Al substituting for Sc at the asymmetric 35.4° grain boundary (1 -4 1)/(-11 -4 5) (Σ27) in L12 Al3Sc, areal antisite concentration of 0.94 nm⁻², lowest-energy geometry obtained | RPBE (remark: not checked against measurements) | mean segregation energy E_seg per antisite atom referenced to a substitutional site in bulk Al₃Sc (negative = favorable) -1.53 eV